clean (001) face of TiSi2 in the C54 structure, S atom (bonded to 2 Si and Ti of the surface) of reacted SOCl2 (split into S (on Si and Ti), O (on Si and Ti) and 2 × Cl (on Ti)), coverage 0.64 per nm²
functional: r2SCAN on r2SCAN+rVV10 geometries
remark: the thin slab distorts; the surface is metastable, as it has a lower form; other products may be lower
ground-state q_Bader(S): -1.27 e
q_Bader(S) with the core hole (hole charge included): -0.88 e
adsorbate's uptake of Bader electrons in response to core ionisation (overstates the charge transfer): 0.63